Sn4BiTe5 (space group I4/m), (110) surface, 7.0 Å film
functional: r²SCAN
surface energy: 0.2 J/m2

MoNi2Si2 (space group P4/mbm), (100) surface, 10.1 Å film
functional: LDA
remark: doubtful: it includes the strain energy of another functional's geometry
surface energy: 2.7 J/m2